SrCaSi [P42/mmc]
functional: rSCAN
calculated band gap: 0.31 eV

cinnabar CdTe
functional: DFT-HSE06
calculated band gap: 1.00 eV
experiment: CdTe (phase not stated): band gap = 1.5 eV (rounded value)

hexagonal CdMoN2 [No. 186], on the lattice of ZnMoN2
functional: DFT-r2SCAN
remark: without LO-TO splitting
highest phonon wavenumber at q = 0 (without LO–TO splitting): 999 cm⁻¹

ZrPtGa [P63/mmc]
functional: DFT-r2SCAN
length of lattice vector a: 4.451 Å
lattice constant c: 6.004 Å
mass density: 11.48 g/cm^3
mean NN distance: 2.705 Å
minimum first-shell distance around Pt: 2.570 Å
largest Pt–ligand distance in the first coordination shell: 2.570 Å

hexagonal Re9C2N [No. 189]
functional: DFT-PBEsol
longitudinal sound velocity vl (polycrystalline): 6.232 km s⁻¹
polycrystalline shear wave velocity: 3.606 km s⁻¹
θD from elastic constants: 518.1 K

beta-cristobalite-type GeO2 [I-42d], +3% biaxial strain in the (001) plane
functional: G0W0+BSE
Eb^exc of the direct-exciton ground state: 1.142 eV
E_opt (first bright exciton): 5.905 eV
refractive index at λ = 589 nm from the Bethe–Salpeter equation: 1.658
experiment: unstrained GeO2 (quartz, P3121): refractive index = 1.735

rhombohedral RhNiSi4 [No. 166]
functional: DFT-PBEsol
atomic volume: 14.0 Å3/atom

BeCdSn2As4 [I-42m]
functional: AM05
remark: doubtful: it includes the strain energy of another functional's geometry
formation energy per atom: -0.11 eV/atom

trigonal Rb2TeO3 [No. 150]
functional: DD-r2SCANH
calculated band gap: 6.54 eV

orthorhombic Ca2Au3Ga [No. 25]
functional: PET-OMAD-S (machine-learned potential)
formation energy per atom: -0.68 eV/atom

orthorhombic W2IrNi [No. 25], -1.5% uniaxial strain along [100]
functional: DFT-HSE06
atomic volume: 13.9 Å3/atom

L12 VPt3, +3% uniaxial strain along [001], other dimensions held
functional: DFT-r2SCAN
mean NN distance: 2.756 Å
minimum first-shell distance around V: 2.756 Å
largest V–ligand distance in the first coordination shell: 2.798 Å

ε-TaN [No. 189], +0.8% biaxial strain in the (0001) plane
functional: DFT-r2SCAN
frequency of the lowest Γ-point optical mode (negative values denote imaginary frequencies): 147.8 cm⁻¹

hexagonal NbPdSi [No. 189]
functional: DFT-PBEsol
atomic volume: 14.9 Å3/atom

SrMgAl3 [I-4m2]
functional: revTPSS
atomic volume: 23.2 Å3/atom

orthorhombic InGa3As2Bi2 [No. 38]
functional: DFT-r2SCAN
atomic volume: 28.7 Å3/atom